## N2H4 adsorbed on bare hexagonal La2O3(0001), coverage 0.83 × 10¹⁴ cm⁻², molecular state
r²SCAN+rVV10 results
min. d(N–La), adsorbate N to surface La: 2.72 Å
shortest H···O hydrogen-bond distance (adsorbate N-H donor): 2.02 Å
largest Δd(N-H) on adsorption: 0.006 Å
largest N-N bond length change, adsorbed minus free molecule: 0.001 Å